Calculated properties

Formula & Space group & Case & Theory & Remark & Result \\
\hline
hydroxylated alpha-Al$_2$O$_3$ (1-102) carrying 4.1 × 10¹⁴ terminal and 4.1 × 10¹⁴ bridging OH per cm² & - & band of the bend of OH bonded to Al (the higher in wavenumber of 2 such; one mode per cell) at the reacting site after the step O-H* + HfCl4 → O-HfCl3* + HCl, supercell cross-section 1.2 nm² & PBEsol & such values missed their lab check in r2SCAN+rVV10; the product may have lower forms; less sure, as it couples to atoms that were held & band position (harmonic approximation) 799 1/cm \\
a-InGaZnO (In:Ga:Zn = 2:3:1) & - & O atom (neighbours Ga at 1.91 Å (which has 4 O), Zn at 2.08 Å (4 O), In at 2.25 Å (5 O), In at 2.31 Å (5 O); 2.26 Å from the defect) at an O vacancy (charge +2; the missing O was bonded to 1 In and 2 Ga; nearest metals In at 2.2 Å, Ga at 2.2 Å, Ga at 2.3 Å, In at 3.4 Å and Zn at 3.4 Å), 1 eV line broadening, absolute energy scale set by the measured peak of ZnO & LAK with a full core hole on r2SCAN geometries & such values missed their lab check; a learned potential made the glass & O K-edge XANES onset energy at σ = 0.25 Mb 531.76 eV; center of gravity of the O K-edge absorption from 528 to 548 eV 538.17 eV; O K-edge XAS peak position (1st of 2 peaks) 534.4 eV; energy of the 2nd of 2 maxima in the oxygen K-edge X-ray absorption spectrum 538.1 eV \\
the aqueous cleavage of the Si-Si bond of Si(OH)3-SiH2CH3 (a cluster model of carbon-doped silicon) by HF2⁻ & - & 3 further explicit waters, etchant at 1 mol/L, associative path & r2SCAN-D4/SMD//B3LYP-D4 & this method missed its lab check & overall free-energy barrier ΔG‡ (25 °C, largest climb from the reactants or any earlier minimum) 81.9 kJ/mol; base-10 logarithm of the per-bond Eyring rate in s⁻¹ at 25 °C and an etchant concentration of 1 mol L⁻¹ -1.6 \\
amorphous Ga-Zn oxide (Ga:Zn = 2:1) & - & O atom (bonded to 2 Ga and 2 Zn; to 1 Ga and 2 Zn without the defect; 3.29 Å from the defect) at an O vacancy holding one H (charge -1; as H on metal; the missing O was bonded to 3 Ga; nearest metals Ga at 1.2 Å, Ga at 1.8 Å, Ga at 2.8 Å, Ga at 2.9 Å and Zn at 3.5 Å) & HSE06 on r2SCAN geometries & such values missed their lab check; a learned potential made the glass; metals trap two of the electrons; the sign means little, as η is near 1 & oxygen-17 quadrupolar coupling C_Q 1.92 MHz \\
bilayer of MoSSe (S-Mo-Se from the bottom) on MoSSe (Se-Mo-S from the bottom) sliding from AbA BcB to AbA CaC stacking & - & -4% equibiaxial strain, bottom-up stacking notation, uppercase anions & LDA & not checked against measurements; the LDA lacks long-range dispersion & interlayer E$_{bind}$ 12.65 meV/Å^2 \\
wurtzite AlN & - & Ge on the Al site next to Ca on the Al site, global-minimum configuration found for each charge state & HSE06 & the pair may not be bound; not checked against measurements & V$_{rel}$ (q = -2, E$_F$ = VBM) 21.9 Å3; relaxation volume at charge -2, Fermi level at the bottom of the conduction band 8.0 Å3; slope of defect formation energy vs. (001) biaxial tensile strain, charge state -2, Fermi level at VBM -546 meV/%; minimum ∂E$_{form}$/∂ε over orientations, uniaxial tension along [100] with lateral relaxation, charge state -2, Fermi level at E$_v$ -203 meV/%; max. dE_f/dε over orientations (uniaxial stress ∥ [100], tensile ε > 0, q = -2, E$_F$ = E$_{VBM}$) -188 meV/% \\
Hf$_{0.5}$Zr$_{0.5}$O$_2$ in the polar orthorhombic Pca2_1 phase & - & epitaxially strained to the (011) plane of the polar phase at -2% biaxial strain, in its own lowest-energy orientation, single Hf$_{16}$Zr$_{16}$O$_{64}$ SQS & LDA & not checked against measurements & calculated VBM–CBM gap 4.04 eV \\
Ir deposition on the (100) face of Ir via thermal ALD half-cycles of Ir(acac)3 and SiH$_4$ & - & doses: 10 Pa for 2 s then 100 Pa for 10 s, with 5 s purges, acac: acetylacetonate & a mean-field microkinetic model on optB88-vdW//rev-vdW-DF2 (worse than guessing on published processes) & this model missed its lab check; the model has no sink for the precursor's carbon, so any that stays limits growth; saturation is unsure, as dense layers rebuild the surface; no growth of Ir, with solid Si favoured; that may be false, as this functional puts deposition too far uphill & net GPC (Ir, 100 °C) 0.00 atoms/nm²; net GPC (Ir, 200 °C) 0.00 atoms/nm²; net GPC (Ir, 300 °C) 0.00 atoms/nm²; net GPC (Ir, 400 °C) 0.00 atoms/nm² \\
Se-substituted In$_2$O$_3$ (Ia-3, 3.12% of In atoms replaced, dopant density 9.5×10²⁰ cm⁻³) & - & ordered neutral dopants, site CN = 6 (O neighbors), undoped-host lattice (r2SCAN), site sym. 1, w/o SOC & LAK on r2SCAN geometries & not checked against measurements; another form is close in energy, and other methods may prefer it & calculated mean energy of the lowest impurity band in the gap above the valence band edge 0.08 eV; calculated minimum energy of the lowest impurity band in the band gap, measured from the valence band maximum 0.06 eV; calculated upper edge of the lowest in-gap impurity band above the VBM 0.10 eV; occupation of the lowest impurity band in the band gap 100 %; Se site-projected fraction of the lowest impurity band in the gap 0.0 %; share of the lowest impurity band in the gap residing on Se's neighboring atoms 23 % \\
c-Si & - & substitutional Pt next to substitutional Ge, spin state with total moment 0 μB for defect charge 0 and 1 μB for defect charge -1 & HSE06 & the spin is unsure; the pair isn't bound at some charges; such values missed their lab check & energy released on relaxing charge state 0 from the equilibrium geometry of charge state -1 to its own 0.14 eV; Huang–Rhys factor in charge state 0, starting from the geometry of charge state -1 10; effective phonon energy at charge 0, 0/-1 configuration coordinate 14 meV; energy released on relaxing charge state -1 from the equilibrium geometry of charge state 0 to its own 0.14 eV; Huang–Rhys factor in charge state -1, starting from the geometry of charge state 0 13; effective phonon energy at charge -1, 0/-1 configuration coordinate 11 meV \\
amorphous In2O3 & - & 11 non-hydroxyl O atoms (those within 4 Å of the defect) at interstitial H (charge +1; as a hydroxyl; nearest metals In at 2.5 Å, In at 2.6 Å, In at 2.6 Å, In at 3.0 Å and In at 3.4 Å) & r2SCAN & not checked against measurements; a learned potential made the glass; without the cell's charged background, about 0.2 eV higher per unit of positive charge & mean initial-state chemical shift in O 1s binding energy with respect to the same sites in the defect-free host 0.13 eV \\
*SiH$_3$N(CH$_3$)$_2$ decomposition to *N(CH$_3$)$_2$ + *SiH$_3$ over the Si-terminated (10-12) facet of NbSi$_2$ already covered by 5.2 I adatoms per nm² & - & cell cross-section 1.53 nm^2 & harmonic transition-state theory on rev-vdW-DF2 & this method missed its lab check on clean surfaces' barriers; the layer rearranges into a higher form than its reference, and a lower one may exist; may be too fast, as any rise to the separated fragments isn't counted; further bonds break past the saddle & log₁₀ of the reaction probability per gas-surface collision at 300 °C, without blocking by the layer -12.6 \\
4H-SiC & P6$_3$mc, #186 & vacancy on the Si sublattice next to S on the C site, 4H polytype, charge -1, spin 1/2, on the hexagonal site of C and the quasi-cubic site of Si, about C1 symmetry, nucleus: Si with 4 C at 1.84 to 1.91 Å, 1.84 Å from the atom with the most spin & DD-PBE0 on HSE06 geometries & - & spin-up minus spin-down electron count in the atom's Voronoi cell 0.006 electrons \\
non-crystalline In-Ga oxide of metal composition In:Ga = 3:1 & - & O atom (bonded to 3 In and 1 Ga; 2.39 Å from the defect) at an O vacancy (charge +2; the missing O was bonded to 2 In and 2 Ga; nearest metals Ga at 2.2 Å, Ga at 2.3 Å, In at 2.3 Å, In at 2.4 Å and Ga at 3.6 Å) & r2SCAN & not checked against measurements; a learned potential made the glass; without the cell's charged background, about 0.2 eV higher per unit of positive charge; with the core hole its sign may differ & O 1s binding energy shift without final-state effects, relative to the O average in the defect-free film 0.41 eV; defect-induced initial-state shift in the O 1s binding energy of the same atom 0.62 eV \\
bare NiSi(010), in the setting Pnma, whose b is the shortest axis & - & surface Si atom (bonded to 4 Ni and Si, and to C of the adsorbate; level with the adsorbate-free surface's top heavy atom; one of 2 alike) beside intact adsorbed pyrrole, coverage 0.89 per nm² & r2SCAN ΔSCF on r2SCAN+rVV10 geometries & its lab check passed, but had no case like this; the thin slab distorts; the surface is metastable, as it has a lower form & E$_B$(Si 2p3/2) (E$_F$ = 0, calibrated to one experimental line) 99.27 eV; Si 2p3/2 binding energy shift relative to the substrate peak -0.30 eV; Si 2p3/2 core-level shift excluding final-state screening, relative to the same line of the substrate -0.41 eV; final-state component of the Si 2p3/2 CLS (referenced to the substrate line) 0.11 eV \\
Al(C$_2$H$_5$)$_3$ on aluminum-terminated D0₂₃-structured ZrAl$_3$(110) & - & - & rev-vdW-DF2 & some starts fell apart, so it may be short-lived & adsorption-induced change in zero-point energy 0.01 eV; Bader net charge Q$_{ads}$ -1.04 e; ΔΦ upon adsorption (1 adsorbate per 1.47 nm²) -0.30 eV; maximum harmonic vibrational wavenumber of the adsorbate 2993 1/cm \\
reaction Ti(CH3)2(Cp)* → Ti(CH3)(Cp)* + CH3* on Si-terminated TiSi(210) (axes b < c < a) & - & - & optB88-vdW//rev-vdW-DF2 & the same calculation in rev-vdW-DF2 missed its lab check & forward barrier E$_a$,fwd, referenced to the adsorbed reactant 0.53 eV \\
OH-terminated anatase TiO$_2$(001) (4.7 terminal OH nm⁻²) & - & Cl atom (bonded to Si, and to Ti of the surface) of intact adsorbed SiH2Cl2, at a coverage of 0.78/nm² & PBEsol ΔSCF on r2SCAN+rVV10 geometries & not checked against measurements; the real surface's full reconstruction is left out; partly dissociated, with a bond stretched by over 18% & E$_B$(Cl 2p3/2) − E$_B$(Cl 2p3/2, Cl bonded to Si in SiH$_2$Cl$_2$ gas) -2.31 eV \\
cubic Y$_2$O$_3$ & - & Al on the Y site, charge +2, spin 1, on the Y site with 6 O at a mean 2.28 Å, about C2 symmetry, nucleus: Y with 6 O at 2.24 to 2.37 Å, 4.96 Å from the atom with the most spin, mean of 2 alike & HSE06 & the isotropic part lacks core polarization & ⁸⁹Y hyperfine A-tensor eigenvalue of smallest magnitude 0.04 MHz; yttrium-89 principal hyperfine coupling of intermediate magnitude 0.05 MHz; largest-magnitude principal value of the ⁸⁹Y hyperfine tensor -0.94 MHz \\
a-InGaZnO (In:Ga:Zn = 3:2:1) & - & O atom (neighbours Ga at 1.85 Å (which has 4 O), Ga at 2.00 Å (4 O), In at 2.21 Å (6 O), In at 2.32 Å (5 O); 3.21 Å from the defect) at interstitial H (charge -1; as H on metal; nearest metals In at 1.8 Å, In at 1.9 Å, Ga at 2.9 Å, Ga at 3.0 Å and Ga at 3.1 Å) & HSE06 ΔSCF on r2SCAN geometries & not checked against measurements; a learned potential made the glass; usually not the lowest form at this charge; includes a lasting rearrangement of the glass; without the cell's charged background, about 0.2 eV higher per unit of positive charge & O 1s binding energy relative to the average for oxygen in the defect-free film 0.43 eV \\
conversion of adsorbed CHCCHCHO and adsorbed oxygen into adsorbed CHCCHCO and adsorbed OH on Rh(100) & - & - & harmonic transition-state theory on optB88-vdW//rev-vdW-DF2 & the same calculation in rev-vdW-DF2 missed its lab check on barriers & log10(k$_f$/s⁻¹) at 200 °C, per site at unit coverages -1.0; log10(k$_f$/s⁻¹) at 300 °C, per site at unit coverages 1.4; log10(k$_f$/s⁻¹) at 400 °C, per site at unit coverages 3.2; log10 of the reverse rate constant in s⁻¹ at 300 °C, per site at unit coverages 0.6 \\
Si$_4$O$_5$N$_2$ film on the Si(001) substrate & - & Si atom (bonded to 1 H at 1.49 Å and 3 Si at 2.29 to 2.34 Å; bonded to the added H; 0.9 Å into the Si from the interface) at interstitial H (charge -1; 1.0 Å into the Si from the interface) in a stack & HSE06 ΔSCF & atoms' shifts narrowly missed their lab check; one small model of the interface; a bond of the stack has broken; the frozen core made Si's shifts 12% too large in test molecules & Si 2p core-level shift (CLS) referenced to the same atom in the defect-free cell -0.58 eV \\
a-InGaZnO (In:Ga:Zn = 5:1:6) & - & Zn atom (bonded to 5 O; 3.64 Å from the defect) at an O vacancy with one H 2.0 Å away (charge -1; as H on metal; the missing O was bonded to 1 In, 1 Ga and 1 Zn; the metals nearest to the vacant site are Zn at 1.6 Å, Ga at 1.7 Å, In at 2.3 Å, Zn at 3.4 Å and In at 3.4 Å) & r2SCAN & such values missed their lab check; a learned potential made the glass; it may ionize in a larger cell; metals trap two of the electrons, and in HSE06 such forms are almost never as stable as charge +1 & ⁶⁷Zn C_Q -23.8 MHz; η (EFG) 0.26 \\
Co/Si-terminated CoSi$_2$(110) with adsorbed CCC & - & - & optB88-vdW//rev-vdW-DF2 & the same calculation in rev-vdW-DF2 missed its lab check & ΔE$_f$ [CH$_4$(g)/H$_2$(g) reference] 5.49 eV \\
the reaction CH3C* → CH2C* + H* on Al-terminated Ni2Al3(10-11) & - & - & RPBE//rev-vdW-DF2 & not checked against measurements & ΔE$_{rxn}$ (species adsorbed separately) 0.35 eV \\
monoclinic ZrO$_2$ & P2$_1$/c, #14 & C interstitial, N↑ − N↓ equivalent to 0 μB at q = +4 and 1 μB at q = +3, higher-lying local minimum at q = +3 & HSE06 & one charge is never the lowest (negative U); such energies were too low in their lab check & E$_{em}$ for electron capture at q = +4 (vertical, if radiative) 0.63 eV; vertical optical transition energy for electron ionization at q = +3 4.20 eV \\
BAs & F-43m & Si on B's site at the B core of the 30° Shockley partial, Burgers vector 1/6⟨112⟩, line along ⟨110⟩, glide plane (111), core structure: glide set, with its core atoms paired along the line, one defect per 13.5 Å of line & HSE06 on r2SCAN geometries & the same calculation in r2SCAN missed its lab check in Si; includes the potential of a charged line, which depends on the cell & binding energy to the dislocation in charge state +1 (positive = attractive) 1.01 eV \\
α-cristobalite SiO$_2$(101) surface with 4.9 single silanol groups/nm² & - & reaction O-AsCl2* + H2O → O-AsCl(OH)* + HCl (co-reactant's ligand exchange; following O-H* + AsCl3 → O-AsCl2* + HCl; the grafted As is bonded to one O of the surface), slab area 1.63 nm² per cell & HSE06-D3(BJ)//r2SCAN+rVV10 with a ωB97M-V cluster correction & not checked against measurements & E(pre-reaction complex) − E(surface) − E(gas-phase reactant) -0.77 eV; reaction energy with reactants and products at infinite separation 0.22 eV; energy of reaction with all products still adsorbed, relative to the isolated reactants -0.14 eV; ΔE$_{des}$ (gaseous product) 0.36 eV \\
clean (0001) surface of titanium & - & surface Ti atom (bonded to 9 Ti, and to 2 Cl of the adsorbate; 0.1 Å above the adsorbate-free surface's top heavy atom; one of 2 alike) beside the adsorbed product of the step MoCl5 → MoCl4* + Cl*, at a coverage of 0.84/nm² & r2SCAN on r2SCAN+rVV10 geometries & the product may have lower forms & Ti Bader charge (ground state) 0.51 e; net Bader charge of the core-ionized titanium atom, core-hole charge included -0.14 e \\
TiAlN$_2$ & I4$_1$/amd, #141 & Os interstitial, atomically ordered alloy & optB86b-vdW on r2SCAN geometries & not checked against measurements & heat of solution of Os from bulk osmium 10.18 eV \\
clean m-HfO$_2$(001) & - & C atom (bonded to H and 2 C; one of 3 alike) of intact adsorbed pyridine, at a coverage of 0.95/nm² & r2SCAN ΔSCF on r2SCAN+rVV10 geometries & not checked against measurements; the surface is metastable, as it has a lower form; a bond of the surface opens & C 1s XPS binding-energy shift relative to C bonded to H and 2 C in pyridine vapour, averaged over 3 such atoms 0.34 eV; initial-state part of the C 1s shift (relative to C bonded to H and 2 C in gaseous pyridine, a mean over 3 such atoms) 1.46 eV; final-state (screening) part of the C 1s shift (relative to C bonded to H and 2 C in gaseous pyridine, a mean over 3 such atoms) -1.12 eV \\
surface step SiH$_4$* + F* → SiH$_3$* + HF* on the Si-terminated (112) surface of tetragonal MoSi$_2$ with 16.9 pre-adsorbed F per nm² & - & cell cross-section 1.24 nm^2 & r2SCAN+rVV10//rev-vdW-DF2 & the same calculation in rev-vdW-DF2 missed its lab check on clean surfaces' barriers; the surface itself rearranges; the layer has a lower arrangement that the search missed; the layer rearranges into a lower form than its reference; may include a further rebuilding of the surface; the barrier may be too low, as DFT didn't follow the whole path & transition-state energy relative to the separately adsorbed reactants 2.86 eV \\